Computed values

When a Sc_{Si} center in 4H-silicon carbide [P63mc] (4H polytype, charge 0, spin 1/2, on the quasi-cubic site of Si, about Cs symmetry, nucleus: Si with 4 C at 1.86 to 1.89 Å, 4.5 Å from the atom with the most spin, mean of 2 alike) is calculated with hybrid DFT (HSE06) (remark: rough, as it's sensitive to the k-mesh; the isotropic part lacks core polarization), the A_iso(²⁹Si) is 0.86 MHz and the anisotropic ²⁹Si hyperfine constant b (A∥ = a + 2b) is -2.50 MHz.
We ran hybrid DFT (HSE06) on the (Li_{i} + Au_{Si}) complex in silicon (charge +1, spin 3/2, about C3v symmetry, nucleus: Si with 4 Si at 2.35 to 2.36 Å, 5.86 Å from the atom with the most spin, mean of 3 alike) (remark: the ground state is unsure; the isotropic part lacks core polarization) and found that its A_iso(²⁹Si) is -5.50 MHz and its anisotropic ²⁹Si hyperfine constant b (A∥ = a + 2b) is -1.84 MHz.